Computed values

* rocksalt magnesium monoxide, (B_{Mg} + Vac_{O}) complex, charge +2, spin 1/2, about Cs symmetry, nucleus: Mg with 5 O at 2.03 to 2.10 Å, with the most spin: DD-PBE0 on HSE06 geometries quadrupole coupling eQVzz/h of ²⁵Mg 4.42 MHz, net spin on the atom (in its Voronoi cell) 0.160 electrons